According to rev-vdW-DF2, Sn2Si4C5Ge (P3m1) (+2% biaxial strain in the (0001) plane) has a strain energy of 12.41 meV/atom and an average in-plane stress (tensile positive) of 6.833 GPa.

According to HSE06, a 2D form of GaP has a conduction band minimum below the vacuum level of 3.6 eV.

According to PBEsol, stannite-type Cu₂ZnSnS₄ ([110], [001] shear strain component = +1.5%) has a strain energy of 0.569 meV/atom and a shear component of the stress tensor of 0.631 GPa.

At the PBE level, LaYO3 (P3m1) (+1.2% biaxial strain in the (0001) plane) shows an electron effective mass of 1.02 m_e.

At the PBE level, orthorhombic Mo₃WSi₈ (Immm) (+1.5% biaxial strain in (010), no Poisson relaxation) shows an average DOS within approximately ±0.4 eV of the Fermi level of 0.130 states/eV per atom, a strain energy of 9.055 meV/atom and an average in-plane stress (tensile positive) of 7.102 GPa.

At the HSE06 level, rhombohedral KPCO (R3m) shows a computed Eg^dir of 4.549 eV.

According to PBEsol, orthorhombic TiSi₂O₆ (C222) (biaxial ε∥ = -1.5%, (100) plane) has a mean atomic volume of 16 A^3/atom.

According to GW (G0W0@PBE), Ge3Si5 (Pmm2) (+1% biaxial strain in the (001) plane) (remark: doubtful: the step to a band edge, which was taken from another method's bands, may not hold here) has a computed Eg^dir of 0.817 eV.

At the HSEsol level, a 2D form of InTe shows a computed bandgap of 2.4 eV.

At the PBE level, orthorhombic CsGeI₂Br (Pmmm) (+2% [100] uniaxial strain, lateral dimensions fixed) shows a computed bandgap of 1.7 eV.

At the r2SCAN+rVV10 level, rhombohedral ScGaSe₂Te (R3m) shows a mean atomic volume of 25 A^3/atom.

At the PBEsol level, rhombohedral CSi₉ (R3m) shows an average DOS within approximately ±0.2 eV of the Fermi level of 0.073 states/eV per atom.